- Ba1 O9 Sn2 Sr2 Ti1 (space group P3m1): rigid-ion Morse (force field) (remark: doubtful: the cell and its end members may not have kept one structure) mixing enthalpy with respect to P3̄m1 Ba₃TiSn₂O₉ and P3̄m1 Sr₃TiSn₂O₉ 2.358 meV per atom